a-InGaZnO4 at a low density of 4.75 g/cm³, O atom (bonded to 1 In, 1 Ga and 1 Zn; 3.73 Å from the defect) at interstitial H (charge +1; as a hydroxyl; nearest metals Ga at 2.2 Å, Zn at 2.3 Å, Zn at 2.4 Å, In at 3.1 Å and Ga at 3.1 Å) / r²SCAN (remark: such values missed their lab check; a learned potential made the glass; includes a lasting rearrangement of the glass) / ¹⁷O NMR quadrupolar coupling parameter C_Q: 5.75 MHz / quadrupole asymmetry parameter η: 0.30